{"formula": "amorphous Ga-Zn-O with Ga:Zn = 1:2", "case": "Zn atom (bonded to 4 O; 2.40 Å from the defect) at an O vacancy (charge +2; the missing O was bonded to 1 Ga and 3 Zn; nearest metals Ga at 2.1 Å, Zn at 2.4 Å, Zn at 2.4 Å, Zn at 2.6 Å and Zn at 3.3 Å)", "xc": "r²SCAN", "remark": "not checked against measurements; a learned potential made the glass; includes a lasting rearrangement of the glass; without the cell's charged background, about 0.2 eV higher per unit of positive charge; with the core hole its sign may differ", "initial-state Zn 1s binding-energy shift (relative to its element's mean in the defect-free film) [eV]": -0.32, "initial-state Zn 1s binding-energy shift (relative to the same atom without the defect) [eV]": -0.65}
{"formula": "amorphous Ga-Zn-O with Ga:Zn = 1:5", "case": "Zn atom (bonded to 3 O and 1 H; to 4 O without the defect; 1.70 Å from the defect) at an O vacancy holding one H (charge -1; as H on metal; the missing O was bonded to 4 Zn; nearest metals Zn at 1.6 Å, Zn at 1.8 Å, Zn at 2.1 Å, Zn at 2.3 Å and Zn at 3.1 Å)", "xc": "r²SCAN", "remark": "not checked against measurements; a learned potential made the glass; it may ionize in a larger cell; metals trap two of the electrons, and in HSE06 such forms are almost never as stable as charge +1; without the cell's charged background, about 0.2 eV higher per unit of positive charge; with the core hole its sign may differ", "initial-state Zn 1s binding-energy shift (relative to its element's mean in the defect-free film) [eV]": 0.13, "initial-state Zn 1s binding-energy shift (relative to the same atom without the defect) [eV]": 0.41}
{"formula": "amorphous Ga-Zn-O with Ga:Zn = 2:1", "case": "Zn atom (bonded to 4 O; 3.29 Å from the defect) at interstitial H (charge -1; as H on metal; nearest metals Ga at 1.5 Å, Ga at 3.3 Å, Zn at 3.3 Å, Ga at 3.3 Å and Ga at 3.4 Å)", "xc": "r²SCAN", "remark": "not checked against measurements; a learned potential made the glass; usually not the lowest form at this charge; includes a lasting rearrangement of the glass; without the cell's charged background, about 0.2 eV higher per unit of positive charge; with the core hole its sign may differ", "initial-state Zn 1s binding-energy shift (relative to its element's mean in the defect-free film) [eV]": 0.79, "initial-state Zn 1s binding-energy shift (relative to the same atom without the defect) [eV]": 0.67}
{"formula": "amorphous Ga-Zn-O with Ga:Zn = 1:1", "case": "Zn atom (bonded to 3 O; to 4 O without the defect; 3.99 Å from the defect) at an O vacancy (charge +2; the missing O was bonded to 2 Ga and 1 Zn; nearest metals Ga at 1.7 Å, Ga at 2.0 Å, Zn at 2.3 Å, Ga at 2.6 Å and Ga at 2.7 Å)", "xc": "r²SCAN", "remark": "not checked against measurements; a learned potential made the glass; without the cell's charged background, about 0.2 eV higher per unit of positive charge; with the core hole its sign may differ", "initial-state Zn 1s binding-energy shift (relative to its element's mean in the defect-free film) [eV]": 0.64, "initial-state Zn 1s binding-energy shift (relative to the same atom without the defect) [eV]": 0.46}
{"formula": "amorphous In-Zn-O with In:Zn = 1:2", "case": "Zn atom (bonded to 4 O; 3.86 Å from the defect) at an O vacancy (charge +2; the missing O was bonded to 1 In and 3 Zn; nearest metals Zn at 2.5 Å, In at 2.8 Å, Zn at 2.9 Å, Zn at 3.0 Å and Zn at 3.1 Å)", "xc": "r²SCAN", "remark": "not checked against measurements; a learned potential made the glass; without the cell's charged background, about 0.2 eV higher per unit of positive charge; with the core hole its sign may differ", "initial-state Zn 1s binding-energy shift (relative to its element's mean in the defect-free film) [eV]": -0.06, "initial-state Zn 1s binding-energy shift (relative to the same atom without the defect) [eV]": 0.12}
{"formula": "amorphous In-Zn-O with In:Zn = 1:3", "case": "Zn atom (bonded to 4 O; 3.92 Å from the defect) at an O vacancy with one H 2.1 Å away (charge -1; as H on metal; the missing O was bonded to 2 In and 2 Zn; the metals nearest to the vacant site are Zn at 1.7 Å, In at 2.0 Å, Zn at 2.3 Å, In at 2.6 Å and Zn at 2.6 Å)", "xc": "r²SCAN", "remark": "not checked against measurements; a learned potential made the glass; it may ionize in a larger cell; metals trap two of the electrons, and in HSE06 such forms are almost never as stable as charge +1; without the cell's charged background, about 0.2 eV higher per unit of positive charge; with the core hole its sign may differ", "initial-state Zn 1s binding-energy shift (relative to its element's mean in the defect-free film) [eV]": -0.24, "initial-state Zn 1s binding-energy shift (relative to the same atom without the defect) [eV]": -0.04}
{"formula": "amorphous In-Ga-Zn oxide (In:Ga:Zn = 1:1:2)", "case": "Zn atom (bonded to 4 O; 3.76 Å from the defect) at an O vacancy (charge 0; the missing O was bonded to 2 In, 1 Ga and 1 Zn; nearest metals Ga at 1.6 Å, In at 1.9 Å, Zn at 2.3 Å, In at 2.7 Å and Ga at 3.0 Å)", "xc": "r²SCAN", "remark": "not checked against measurements; a learned potential made the glass; includes a lasting rearrangement of the glass; with the core hole its sign may differ", "initial-state Zn 1s binding-energy shift (relative to its element's mean in the defect-free film) [eV]": -0.03, "initial-state Zn 1s binding-energy shift (relative to the same atom without the defect) [eV]": 0.00}
{"formula": "non-crystalline In–Ga–Zn oxide with [In]:[Ga]:[Zn] = 2:1:2", "case": "Zn atom (neighbours O at 1.89, 1.98, 1.99 and 2.09 Å; nearest metal Zn at 3.20 Å), non-defective cell, melt-quench realization 6", "xc": "r²SCAN", "remark": "not checked against measurements; a learned potential made the glass", "initial-state Zn 1s binding-energy shift (relative to its element's mean in the defect-free film) [eV]": -0.19}
{"formula": "non-crystalline In–Ga–Zn oxide with [In]:[Ga]:[Zn] = 2:1:3", "case": "Zn atom (bonded to 4 O; 3.00 Å from the defect) at interstitial H (charge -1; as a hydroxyl; nearest metals Zn at 2.4 Å, Ga at 2.4 Å, In at 2.6 Å, In at 2.8 Å and Zn at 3.0 Å)", "xc": "r²SCAN", "remark": "not checked against measurements; a learned potential made the glass; metals trap two of the electrons, and in HSE06 such forms are almost never as stable as charge +1; without the cell's charged background, about 0.2 eV higher per unit of positive charge; with the core hole its sign may differ", "initial-state Zn 1s binding-energy shift (relative to its element's mean in the defect-free film) [eV]": -0.44, "initial-state Zn 1s binding-energy shift (relative to the same atom without the defect) [eV]": -0.05}
{"formula": "amorphous In-Zn-O with In:Zn = 1:1", "case": "Zn atom (bonded to 4 O; 3.32 Å from the defect) at interstitial H (charge -1; as H on metal; nearest metals Zn at 1.7 Å, In at 1.9 Å, Zn at 2.9 Å, Zn at 3.3 Å and Zn at 3.4 Å)", "xc": "r²SCAN", "remark": "not checked against measurements; a learned potential made the glass; usually not the lowest form at this charge; includes a lasting rearrangement of the glass; without the cell's charged background, about 0.2 eV higher per unit of positive charge; with the core hole its sign may differ", "initial-state Zn 1s binding-energy shift (relative to its element's mean in the defect-free film) [eV]": 0.41, "initial-state Zn 1s binding-energy shift (relative to the same atom without the defect) [eV]": 0.08}
{"formula": "amorphous In-Ga-Zn oxide (In:Ga:Zn = 5:1:6)", "case": "Zn atom (bonded to 5 O; to 6 O without the defect; 2.96 Å from the defect) at an O vacancy with one H 3.3 Å away (charge -1; as H on metal; the missing O was bonded to 2 In and 2 Zn; the metals nearest to the vacant site are In at 1.6 Å, Zn at 1.8 Å, Zn at 2.0 Å, Zn at 2.3 Å and Zn at 3.6 Å)", "xc": "r²SCAN", "remark": "not checked against measurements; a learned potential made the glass; it may ionize in a larger cell; metals trap two of the electrons, and in HSE06 such forms are almost never as stable as charge +1; without the cell's charged background, about 0.2 eV higher per unit of positive charge; with the core hole its sign may differ", "initial-state Zn 1s binding-energy shift (relative to its element's mean in the defect-free film) [eV]": -0.18, "initial-state Zn 1s binding-energy shift (relative to the same atom without the defect) [eV]": 0.07}
{"formula": "amorphous In-Ga-Zn oxide (In:Ga:Zn = 1:3:6)", "case": "Zn atom (bonded to 4 O; 3.18 Å from the defect) at an O vacancy (charge +2; the missing O was bonded to 1 Ga and 3 Zn; nearest metals Zn at 2.3 Å, Zn at 2.5 Å, Zn at 2.6 Å, Ga at 2.8 Å and Zn at 3.2 Å)", "xc": "r²SCAN", "remark": "not checked against measurements; a learned potential made the glass; includes a lasting rearrangement of the glass; without the cell's charged background, about 0.2 eV higher per unit of positive charge; with the core hole its sign may differ", "initial-state Zn 1s binding-energy shift (relative to its element's mean in the defect-free film) [eV]": -0.03, "initial-state Zn 1s binding-energy shift (relative to the same atom without the defect) [eV]": 0.01}
{"formula": "amorphous In-Ga-Zn oxide (In:Ga:Zn = 3:2:1)", "case": "Zn atom (bonded to 4 O; 3.18 Å from the defect) at an O vacancy with two H 2.1 and 4.1 Å away (charge +2; as one H on metal and a hydroxyl; the missing O was bonded to 1 In and 2 Ga; the metals nearest to the vacant site are Ga at 2.4 Å, In at 2.5 Å, Ga at 2.6 Å, In at 3.2 Å and In at 3.3 Å)", "xc": "r²SCAN", "remark": "not checked against measurements; a learned potential made the glass; without the cell's charged background, about 0.2 eV higher per unit of positive charge; with the core hole its sign may differ", "initial-state Zn 1s binding-energy shift (relative to its element's mean in the defect-free film) [eV]": -0.55, "initial-state Zn 1s binding-energy shift (relative to the same atom without the defect) [eV]": 0.17}